{"compound": "hexagonal Fe6CSi2", "space_group": "#189", "system": "spins ferromagnetic", "method": "DFT (PBEsol)", "magnetic moment per atom [μB/atom]": 1.25}
{"compound": "MnFe4Co15", "space_group": "P4/mmm", "method": "DFT (PBEsol)", "magnetic moment per atom [μB/atom]": 1.40}